DFT results

tantalum at the (110) twist boundary (Σ3) of bcc molybdenum, on Mo sites, solute coverage 4.75 atoms/nm²; PBEsol + Landauer transport (remark: the same calculation in r2SCAN missed its lab check on pure metals' clean boundaries; the solute hardly binds there; the solute's site lies off the boundary plane; may not be converged); segregation-induced change in GB specific resistance 0.102 fΩ m²; resistance-area product 0.843 fΩ m²; average probability of electron reflection 50.2 %; specific Landauer conductance (per unit area) 0.5961 ×10¹⁵ S/m²
Cl impurity at the hcp Ru (10-12)[1-210] symmetric tilt GB, on Ru sites, solute coverage 1.46 atoms/nm²; r2SCAN + Landauer transport (remark: this method missed its lab check on pure metals' clean boundaries; may not be converged); segregation-induced change in GB specific resistance 0.051 fΩ m²; resistance-area product 0.595 fΩ m²; average probability of electron reflection 50.9 %; specific Landauer conductance (per unit area) 0.8553 ×10¹⁵ S/m²
Cl-decorated Σ9 (114)[1-10] symmetric tilt grain boundary in fcc Cu, on Cu sites, solute coverage 0.92 atoms/nm²; PBEsol + Landauer transport (remark: the same calculation in r2SCAN missed its lab check on pure metals' clean boundaries; a lower structure may exist; may not be converged; the boundary changed form in its last relaxation); segregation-induced change in GB specific resistance 0.129 fΩ m²; resistance-area product 0.247 fΩ m²; average probability of electron reflection 21.9 %; specific Landauer conductance (per unit area) 0.8864 ×10¹⁵ S/m²
substitutional Si on the Ni site at the Σ7(321)[-111] symmetric tilt grain boundary in CsCl-type NiAl, solute coverage 3.26 atoms/nm²; LAK + Landauer transport (remark: the same calculation in r2SCAN missed its lab check on pure metals' clean boundaries; the solute changed the boundary's structure; may not be converged); segregation-induced change in GB specific resistance 0.208 fΩ m²; resistance-area product 0.998 fΩ m²; average probability of electron reflection 51.0 %; specific Landauer conductance (per unit area) 0.5108 ×10¹⁵ S/m²
substitutional Cl on Ru sites at the Σ3 (111)[1-10] STGB in CsCl-structured RuAl, solute coverage 6.49 atoms/nm²; LAK + Landauer transport (remark: the same calculation in r2SCAN missed its lab check on pure metals' clean boundaries; the solute changed the boundary's structure; may not be converged); segregation-induced change in GB specific resistance 2.56 fΩ m²; resistance-area product 4.08 fΩ m²; average probability of electron reflection 85.0 %; specific Landauer conductance (per unit area) 0.2081 ×10¹⁵ S/m²
phosphorus at a Σ7 (321)[-111] symmetrical tilt grain boundary in face-centered cubic rhodium, interstitial impurity, 3.7 impurity atoms per nm²; LAK + Landauer transport (remark: the same calculation in r2SCAN missed its lab check on pure metals' clean boundaries; may not be converged); segregation-induced change in GB specific resistance -0.002 fΩ m²; resistance-area product 0.492 fΩ m²; average probability of electron reflection 53.4 %; specific Landauer conductance (per unit area) 1.085 ×10¹⁵ S/m²